Calculated properties

Calculations on Fe2CoIr (space group P4/mmm) with r2SCAN+rVV10 yield a site magnetic moment (max.) of 3.23 μ_B, a volume magnetization μ$_{0M}$ of 2.11 T, a magnitude of the spin polarisation P at the Fermi energy of 68 % and a ferromagnetic stabilization energy relative to the lowest competing magnetic order of 123 meV per magnetic atom.

Calculations on triclinic ordered PBr$_{0.5}$Cl$_{3.5}$ (space group P1, No. 1) with r2SCAN+D4 yield a net spin moment of 0.00 μB per atom.

Calculations on LaLuS3 (space group Cmcm) (gap: HSE06, wavelength: 589, thickness: 500) with HSE06 (with PBE's spin-orbit coupling added) yield a calculated difference between the minimum direct and fundamental band gaps including spin–orbit coupling of 0.50 eV.

Calculations on Li2Po (space group Fm-3m) with r2SCAN+rVV10 yield a ΔE$_{f}$ of -0.98 eV per atom.

With DFT (PBE), we obtain for tetragonal Ce1 Cu1 O1 Se1 (space group P4/nmm, No. 129) a V/N of 17.6 Å³ per atom.

Calculations on tetragonal sodium tetrahydroborate (space group P4$_{2}$/nmc, No. 137) with DFT (PBE) yield a V/N of 9.3 Å³ per atom.

With DFT (PBE), we obtain for triclinic titanium(III) bromide (TiBr$_{3}$) (space group P$\bar{1}$, No. 2) a calculated E$_{gap}$ of 0.00 eV.

With DFT (r2SCAN), we obtain for rhombohedral La1 Li1 Se2 (space group R$\bar{3}$m, No. 166) a net spin moment of 0.00 μB per atom.

Calculations on rhombohedral B4 Re5 Ru2 (space group R$\bar{3}$m, No. 166) with DFT (r2SCAN) yield a ΔE$_{f}$ of -0.24 eV per atom.

Calculations on L12 CoPd$_{3}$ (double counting: fixed, kelvin: 600) with PBEsol+DMFT at 600 K with a fixed double counting, paramagnetic yield a DMFT-calculated electronic gap of the paramagnet of 0.0 eV, a maximum persistent local magnetic moment along one axis in the paramagnetic state (DMFT) of 1.9 μ_B and a largest instantaneous local magnetic moment along one axis from DMFT of 2.00 μ_B.

Calculations on orthorhombic Co1 Si1 Ti1 (space group Pnma, No. 62) with DFT (r2SCAN) yield a site magnetic moment (max.) of 0.67 μ_B, a volume magnetization μ$_{0M}$ of 0.25 T, a magnitude of the spin polarisation P at the Fermi energy of 16 % and a ferromagnetic stabilization energy relative to the lowest competing magnetic order of 15 meV per magnetic atom.

With DFT (r2SCAN), we obtain for orthorhombic Ca1 Fe2 O6 Pt1 (space group Pbca, No. 61) a site magnetic moment (max.) of 3.48 μ_B, a volume magnetization μ$_{0M}$ of 0.00 T and a ferromagnetic stabilization energy relative to the lowest competing magnetic order of -281 meV per magnetic atom.